With hybrid DFT (HSE06), we obtain for an O vacancy with added F near the interface of Al2O3 on Ge(001) (0.4 Å into the amorphous Al2O3 from interface 1, the upper (001) face of Ge against Al2O3) (remark: one site in one model) a net spin magnetic moment in charge state +1 of 0.00 μB, a F–Al bond length, the shortest bond of the F atom, in charge state +1 of 1.845 angstrom and an IAO atomic charge of F for the defect in charge state +1 of -0.52 e.

Calculations on V_O defect in the interface region of a-HfO2 on a-Al2O3 (layer: amorphous HfO2, distance from interface 1: 4.1 Å, bonded atoms: 3 Hf) with hybrid DFT (HSE06) (remark: one site in one model) yield a net spin magnetic moment in charge state +1 of 1 μB, a minimum hafnium–hafnium separation across the vacancy in the +1 charge state of 3.80 angstrom and a peak single-atom spin from Hirshfeld population analysis, on Hf, in the +1 charge state of 0.27 μB.